amorphous Ga-Zn oxide (Ga:Zn = 1:5), O atom (bonded to 4 Zn; 3.10 Å from the defect) at an O vacancy holding two H (charge 0; as two H on metals; the missing O was bonded to 2 Ga and 1 Zn; nearest metals Ga at 1.8 Å, Zn at 2.0 Å, Ga at 2.8 Å, Zn at 3.2 Å and Zn at 3.3 Å) by DFT (r2SCAN) (remark: such values missed their lab check; a learned potential made the glass; includes a lasting rearrangement of the glass; the sign means little, as η is near 1) -> NQCC C_Q for ¹⁷O -2.75 MHz, EFG asymmetry parameter η 0.91